Task: estimate the HSE06 hybrid DFT result for CoAg (P-3m1, #164) (remark: doubtful: it includes the strain energy of another functional's geometry).
Answer: enthalpy of formation 0.14 eV per atom

Task: estimate the DFT (PBEsol) result for a neutral Ni-on-Ga antisite (11-fold site) in MgNi<sub>6</sub>Ga<sub>8</sub> (R-3, #148) (simulation box of 30 atoms).
Answer: electronic DOS in a window of about ±0.4 eV centered on the Fermi energy 0.447 states/eV per atom

Q: What does r2SCAN meta-GGA give for Ta<sub>2</sub>Se<sub>3</sub>(010) (P2<sub>1</sub>/m, #11) (5.0 Å thick layer)?
A: The calculated band-gap energy is 0.58 eV.

Task: estimate the DFT (PBEsol) result for As at the Se position (site 7 of 7) in Mg<sub>3</sub>Zn<sub>4</sub>Se<sub>7</sub> (R3m, #160) (on 1 of 21 sublattice sites).
Answer: ΔE<sub>sub</sub> 2.91 eV

Q: What does r2SCAN meta-GGA give for the (0001) surface of ScTi3In3 (P63/m) (4.7 Å film)?
A: The electronic DOS in a window of about ±0.2 eV centered on the Fermi energy is 1.199 states/eV per atom.

Q: What does DFT-LDA give for an ultrathin sheet of MnBr<sub>2</sub> (P6<sub>3</sub>mc, #186) (3 ML)?
A: The E<sub>vac</sub> − E<sub>VBM</sub> is 5.98 eV.

Q: What does r2SCAN meta-GGA give for InMnLa3S7 (P6_3) (remark: not the ground state)?
A: The elastic Debye temperature θ<sub>D</sub> is 282.0 K.

Q: What does HSE06 hybrid DFT give for Pb substituting for Al in Al2C (P-3m1) (1 in 18) (remark: doubtful: it includes the strain energy of another functional's geometry)?
A: The ΔE<sub>sub</sub> is 2.93 eV.

Task: estimate the optB88-vdW result for Fe<sub>2</sub>ZrSi<sub>2</sub>(100) (I4/mmm, #139) (5.7 Å thick layer).
Answer: electronic DOS in a window of about ±0.2 eV centered on the Fermi energy 1.069 states/eV per atom, spin polarisation near the Fermi level -30.27 % and maximum site-projected spin moment 1.405 μB

Task: estimate the PET-MAD-S 1.6+D3(BJ) (machine-learned potential) result for Sb<sub>6</sub>S<sub>2</sub>Te<sub>7</sub>(100) (C2/m, #12) (8.3 Å thick layer).
Answer: surface energy γ 0.32 J/m²

Task: estimate the r2SCAN meta-GGA result for AlB2-type HfB<sub>2</sub>(10-11) (6.4 Å thick layer).
Answer: E<sub>vac</sub> − E<sub>F</sub> 4.13 eV
In experiments on HfB2 (P6/mmm), the work function is 3.83 eV.

Q: What does r2SCAN+rVV10 give for CrFeNi<sub>14</sub> (P4/mmm, #123)?
A: The electronic DOS in a window of about ±0.4 eV centered on the Fermi energy is 1.077 states/eV per atom, the spin polarisation near the Fermi level is -45.34 % and the maximum site-projected spin moment is 3.203 μB.

Task: estimate the SOGGA result for Ba<sub>3</sub>SrTa<sub>2</sub>O<sub>9</sub> (P-3m1, #164).
Answer: calculated largest E<sub>g</sub> near the Fermi energy 3.464 eV and calculated occupied-unoccupied gap 3.464 eV

Q: What does SG4 give for Sn4SbP2 (R-3m) (remark: doubtful: it includes the strain energy of another functional's geometry)?
A: The enthalpy of formation is -0.07 eV per atom.

Q: What does DFT (PBEsol) give for Co at the Ti position (12-fold site) in Ti<sub>5</sub>Te<sub>4</sub> (I4/m, #87) (dopant: Co, 20%)?
A: The electronic DOS in a window of about ±0.4 eV centered on the Fermi energy is 0.787 states/eV per atom, the spin polarisation near the Fermi level is -13.36 %, the net spin magnetization integrated over the cell is 0.945 μB and the maximum site-projected spin moment is 1.064 μB.

Task: estimate the OFR2 result for a neutral missing vanadium atom in V<sub>4</sub>PS<sub>8</sub> (F-43m, #216) (simulation box of 26 atoms).
Answer: electronic DOS in a window of about ±0.4 eV centered on the Fermi energy 0.407 states/eV per atom, spin polarisation near the Fermi level -28.83 %, net spin magnetization integrated over the cell 5.903 μB and maximum site-projected spin moment 1.043 μB

Q: What does r2SCAN meta-GGA give for Pd substituting for Co in ZrCoNiSn (F-43m) (1 in 8) (remark: doubtful: the cells may be in different spin or electronic states, so their differences needn't come from the stated change)?
A: The electronic DOS in a window of about ±0.4 eV centered on the Fermi energy is 0.527 states/eV per atom.

Task: estimate the rMS-RPBEl result for Mg<sub>4</sub>Al<sub>2</sub>Ta<sub>2</sub>SeN<sub>7</sub> (P1, #1) (far configuration) (remark: doubtful: it includes the strain energy of another functional's geometry).
Answer: E<sub>int</sub> of the pair (< 0 for attraction) -0.905 eV

Task: estimate the r2SCAN+SOC result for Mo at the Pd position in B2 PdIn (on 1 of 16 sublattice sites).
Answer: ΔE<sub>sub</sub> 2.05 eV

Q: What does HSE06 hybrid DFT give for Y<sub>3</sub>Zn<sub>2</sub>Si<sub>4</sub>(110) (C2/m, #12) (11.3 Å thick layer)?
A: The electronic DOS in a window of about ±0.2 eV centered on the Fermi energy is 0.322 states/eV per atom.

Task: estimate the HSE06 hybrid DFT result for Sn<sub>3</sub>Cd<sub>2</sub>S<sub>5</sub> (C2/m, #12).
Answer: enthalpy of formation -0.42 eV per atom

Task: estimate the r2SCAN meta-GGA result for Mn at the Al position (site 2 of 3) in Ga<sub>4</sub>Al<sub>3</sub>N<sub>7</sub> (Cm, #8) (dopant: Mn, 11.1%).
Answer: net spin magnetization integrated over the cell 4 μB and maximum site-projected spin moment 3.331 μB

Task: estimate the mTASK result for Cs<sub>2</sub>PdH<sub>2</sub>(001) (Pnnm, #58) (16.3 Å thick layer).
Answer: E<sub>vac</sub> − E<sub>VBM</sub> 2.30 eV

Q: What does PET-MAD-S 1.6 (machine-learned potential) give for PtPd<sub>2</sub>Ge<sub>4</sub>(10-11) (R-3m, #166) (13.5 Å thick layer)?
A: The surface energy γ is 0.80 J/m².

Task: estimate the HSE06 hybrid DFT result for Co at the Al position in D0c Pt<sub>3</sub>Al (on 1 of 8 sublattice sites) (remark: doubtful: the run may have ended in a false, metastable or unconverged electronic or spin state).
Answer: electronic DOS in a window of about ±0.4 eV centered on the Fermi energy 0.426 states/eV per atom and spin polarisation near the Fermi level -5.54 %

Q: What does PET-OMat-S (machine-learned potential) give for MnFe<sub>3</sub>Co<sub>2</sub>(100) (Cmmm, #65) (7.9 Å thick layer)?
A: The surface energy γ is 2.46 J/m².

Task: estimate the optPBE-vdW result for BaLa<sub>2</sub>Zn<sub>3</sub>(110) (P4/mmm, #123) (10.7 Å thick layer).
Answer: E<sub>vac</sub> − E<sub>F</sub> 2.98 eV

Q: What does HSE06 hybrid DFT give for Au at the Ti position in anti-CdI2-type Ti<sub>2</sub>O (dopant: Au, 5.56%)?
A: The electronic DOS in a window of about ±0.4 eV centered on the Fermi energy is 0.300 states/eV per atom.

Task: estimate the HSE06 hybrid DFT result for Mg4Zn2S4TeSe (Cm).
Answer: calculated band-gap energy 3.59 eV

Q: What does r2SCAN meta-GGA give for a neutral missing Lu atom (17-fold site) in Lu<sub>5</sub>Si<sub>3</sub>O (Fmmm, #69) (36 atoms per supercell, pure elements as reference)?
A: The formation energy is 2.32 eV.

Q: What does PBEsol+SOC give for Co at the Zn position in ZnGeO<sub>3</sub> ilmenite (dopant: Co, 25%)?
A: The net spin magnetization integrated over the cell is 2.996 μB, the maximum site-projected spin moment is 2.564 μB and the magnitude of the largest atomic orbital magnetic moment is 0.151 μB.

Task: estimate the DFT (PBEsol) result for Zr<sub>4</sub>Ta<sub>2</sub>Si<sub>3</sub>C<sub>2</sub> (C2, #5).
Answer: enthalpy of formation -0.41 eV per atom